DFT results

At the r2SCAN+rVV10 level, Si2Cl6 on a Si(100)-(2×1) slab whose dimers each hold one OH and one H, with all OH on the same side of the row (coverage 0.85 per nm², intact) (remark: not checked against measurements) shows an adsorption energy (negative if bound) of -0.62 eV.